DFT results

r2SCAN+rVV10 gives Rb2Ce2MnSe6 (C2/m) a heat of formation of -1.58 eV/atom.